alpha-krypton difluoride; r2SCAN+rVV10; computed band gap 3.38 eV
ScSiTe₃ in #148; hybrid DFT (HSE06); computed band gap 1.36 eV
phosphorus trifluoride (PF₃) in #186; HSE06+D3; computed band gap 7.35 eV
Cl₄Mg₂S₂Sn in #164; r2SCAN+rVV10; computed band gap 1.96 eV